crystal; case; functional; remark; quadrupole coupling C_Q of ¹⁷O [MHz]; field-gradient asymmetry η
a-InGaZnO4 (low density, 5.24 g/cc); O atom (bonded to 1 In, 1 Ga and 1 Zn at 1.85 to 2.21 Å), quenched, defect-free, sample ID 1; r2SCAN; "such values missed their lab check; a learned potential made the glass"; 4.99; 0.42